1. aqueous equilibrium C2H5O7P2³⁻ ⇌ C2H4O7P2⁴⁻ + H⁺, ligand, in any protonation state: 1-hydroxyethane-1,1-diphosphonate: ωB97M-V/SMD//B3LYP-D4 with 12 explicit outer waters (remark: the method's mean absolute error on like measurements is 1.1 log units) pKa at 25 °C 12.2, standard Gibbs energy of reaction at 25 °C 69.9 kJ/mol
2. reaction [ZrF3(OH)(H2O)4] ⇌ [ZrF3(OH)2(H2O)]⁻ + 2 H2O + H⁺ in aqueous solution: ωB97M-V/C-PCM//B3LYP-D4 with no outer waters and a literature proton hydration energy (remark: the same calculation in ωB97M-V/SMD missed its lab check) pKa at 25 °C -0.4
3. acid dissociation [Ru(C2H3N3)(H2O)5]²⁺ ⇌ [Ru(C2H2N3)(H2O)5]⁺ + H⁺ in water, ligand, in any protonation state: 1,2,4-triazole: ωB97M-V/SMD//B3LYP-D4 with no outer waters and a literature proton hydration energy (remark: this method missed its lab check; the method's mean absolute error on like measurements is 4.1 log units) pKa at 25 °C 4.8, standard Gibbs energy of reaction at 25 °C 27.3 kJ/mol
4. aqueous equilibrium HCl ⇌ Cl⁻ + H⁺: ωB97M-V/C-PCM//B3LYP-D4 with no outer waters and a literature proton hydration energy (remark: the same calculation in ωB97M-V/SMD missed its lab check) pKa at 25 °C -5.3
5. reversible dissociation of C6H6O(aq) to C6H5O⁻(aq) and H⁺(aq), ligand, in any protonation state: phenolate: LC-ωPBE-D3(BJ)/SMD//B3LYP-D4 with no outer waters and a literature proton hydration energy (remark: the same calculation in ωB97M-V/SMD missed its lab check; the method's mean absolute error on like measurements is 3.8 log units) pKa at 25 °C 17.2
6. formation of [Zn(C4H4O6)(OH)(H2O)3]⁻ from aqueous [Zn(C4H4O6)(H2O)5] with release of H2O and H⁺, ligand, in any protonation state: L-tartrate: ωB97M-V/SMD//B3LYP-D4 with no outer waters and a literature proton hydration energy (remark: this method missed its lab check; the method's mean absolute error on like measurements is 4.1 log units) pKa at 25 °C 10.2, standard Gibbs energy of reaction at 25 °C 58.4 kJ/mol
7. aqueous-phase reaction Si(C2H4NO2)2(OH)2 + H2O → Si(C2H4NO2)2(OH)3⁻ + H⁺, ligand, in any protonation state: glycinate: r²SCAN-D4/SMD//B3LYP-D4 with 12 explicit outer waters (remark: the same calculation in ωB97M-V/SMD missed its lab check; the method's mean absolute error on like measurements is 2.6 log units) pKa at 25 °C 11.9
8. formation of [Cd(OH)3(H2O)]⁻ from aqueous [Cd(OH)2(H2O)3] with release of H2O and H⁺: ωB97M-V/SMD//B3LYP-D4 with no outer waters and a literature proton hydration energy (remark: this method missed its lab check; the method's mean absolute error on like measurements is 4.1 log units) pKa at 25 °C 12.6, standard Gibbs energy of reaction at 25 °C 71.9 kJ/mol
9. acid-base equilibrium BiF2(H2O)5⁺ = BiF2(OH)(H2O)2⁰ + 2 H2O + H⁺ in aqueous medium: PBE0-D3(BJ)/SMD//B3LYP-D4 with no outer waters and a literature proton hydration energy (remark: the same calculation in ωB97M-V/SMD missed its lab check; the method's mean absolute error on like measurements is 4.1 log units) pKa at 25 °C 0.8
10. loss of H⁺ from [Cu(C2H8N2)(H2O)]⁺ to give [Cu(C2H8N2)(OH)] in water, ligand, in any protonation state: ethylenediamine: ωB97M-V/SMD//B3LYP-D4 with 12 explicit outer waters plus a DLPNO-CCSD(T) correction found without them (remark: the same calculation in ωB97M-V/SMD missed its lab check; the method's mean absolute error on like measurements is 1.9 log units) pKa at 25 °C 7.1
11. the aqueous equilibrium [Ti(OH)2(H2O)4]⁺ ⇌ [Ti(OH)3(H2O)3] + H⁺: ωB97M-V/C-PCM//B3LYP-D4 with no outer waters and a literature proton hydration energy (remark: the same calculation in ωB97M-V/SMD missed its lab check) pKa at 25 °C 6.8
12. the aqueous equilibrium [Au(NH3)3(H2O)]³⁺ ⇌ [Au(NH3)3(OH)]²⁺ + H⁺: ωB97M-V/SMD//B3LYP-D4 with 12 explicit outer waters plus a DLPNO-CCSD(T) correction found without them (remark: the same calculation in ωB97M-V/SMD missed its lab check; the method's mean absolute error on like measurements is 1.9 log units) pKa at 25 °C -0.7
13. C6H6N3⁺ = C6H5N3 + H⁺ in aqueous solution, ligand, in any protonation state: benzotriazole: ωB97M-V/SMD//B3LYP-D4 with 12 explicit outer waters plus a DLPNO-CCSD(T) correction found without them (remark: the method's mean absolute error on like measurements is 1.0 log units) pKa at 25 °C -0.5
14. acid dissociation [Cd(NH2OH)(H2O)5]²⁺ ⇌ [Cd(NH2OH)(OH)(H2O)4]⁺ + H⁺ in water, ligand, in any protonation state: hydroxylamine: ωB97M-V/SMD//B3LYP-D4 with 12 explicit outer waters plus a DLPNO-CCSD(T) correction found without them (remark: the same calculation in ωB97M-V/SMD missed its lab check; the method's mean absolute error on like measurements is 1.9 log units) pKa at 25 °C 8.2
15. H⁺ release from [Ce(H2O)8]³⁺ to form [Ce(OH)(H2O)7]²⁺ in aqueous solution: ωB97M-V/SMD//B3LYP-D4 with no outer waters and a literature proton hydration energy (remark: this method missed its lab check; the method's mean absolute error on like measurements is 4.1 log units) pKa at 25 °C 6.8, standard Gibbs energy of reaction at 25 °C 39.0 kJ/mol
16. reaction [Pt(OH)3(H2O)]⁻(aq) ⇌ [Pt(OH)4]²⁻(aq) + H⁺(aq): DLPNO-CCSD(T)/CBS//B3LYP-D4 plus ωB97M-V/SMD solvation with no outer waters and a literature proton hydration energy (remark: the same calculation in ωB97M-V/SMD missed its lab check; the method's mean absolute error on like measurements is 4.4 log units) pKa at 25 °C 13.0
17. reaction [TaOF3(OH)(H2O)]⁻(aq) ⇌ [TaOF3(OH)2]²⁻(aq) + H⁺(aq): ωB97M-V/SMD//B3LYP-D4 with 12 explicit outer waters plus a DLPNO-CCSD(T) correction found without them (remark: the same calculation in ωB97M-V/SMD missed its lab check; the method's mean absolute error on like measurements is 1.9 log units) pKa at 25 °C 10.6
18. aqueous equilibrium [LaF4(H2O)3]⁻ ⇌ [LaF4(OH)]²⁻ + 2 H2O + H⁺: ωB97M-V/C-PCM//B3LYP-D4 with no outer waters and a literature proton hydration energy (remark: the same calculation in ωB97M-V/SMD missed its lab check) pKa at 25 °C 15.0
19. the aqueous equilibrium [MnO3(OH)]⁻ ⇌ [MnO4]²⁻ + H⁺: LC-ωPBE-D3(BJ)/SMD//B3LYP-D4 with no outer waters and a literature proton hydration energy (remark: the same calculation in ωB97M-V/SMD missed its lab check; the method's mean absolute error on like measurements is 4.1 log units) pKa at 25 °C 14.2
20. ionization of [Sn(HO2)(OH)3(H2O)2] in water to its conjugate base [Sn(HO2)(OH)4(H2O)]⁻ and H⁺, ligand, in any protonation state: peroxide: LC-ωPBE-D3(BJ)/SMD//B3LYP-D4 with no outer waters and a literature proton hydration energy (remark: the same calculation in ωB97M-V/SMD missed its lab check; the method's mean absolute error on like measurements is 4.1 log units) pKa at 25 °C 5.6
21. acid dissociation [Al(C4H5O6)(H2O)4]²⁺ ⇌ [Al(C4H4O6)(H2O)4]⁺ + H⁺ in water, ligand, in any protonation state: L-tartrate: LC-ωPBE-D3(BJ)/SMD//B3LYP-D4 with no outer waters and a literature proton hydration energy (remark: the same calculation in ωB97M-V/SMD missed its lab check; the method's mean absolute error on like measurements is 4.1 log units) pKa at 25 °C -3.5
22. formation of [MoOF(OH)3]⁻ from aqueous [MoOF(OH)2(H2O)2] with release of H2O and H⁺: PBE0-D3(BJ)/SMD//B3LYP-D4 with no outer waters and a literature proton hydration energy (remark: the same calculation in ωB97M-V/SMD missed its lab check; the method's mean absolute error on like measurements is 4.1 log units) pKa at 25 °C 0.8
23. ionization of [Ta(O2)(OH)3(H2O)2] in water to its conjugate base [Ta(O2)(OH)4(H2O)]⁻ and H⁺, ligand, in any protonation state: peroxide: LC-ωPBE-D3(BJ)/SMD//B3LYP-D4 with no outer waters and a literature proton hydration energy (remark: the same calculation in ωB97M-V/SMD missed its lab check; the method's mean absolute error on like measurements is 4.1 log units) pKa at 25 °C 7.6
24. acid dissociation [VF(H2O)5]²⁺ ⇌ [VF(OH)(H2O)4]⁺ + H⁺ in water: LC-ωPBE-D3(BJ)/SMD//B3LYP-D4 with no outer waters and a literature proton hydration energy (remark: the same calculation in ωB97M-V/SMD missed its lab check; the method's mean absolute error on like measurements is 4.1 log units) pKa at 25 °C 0.1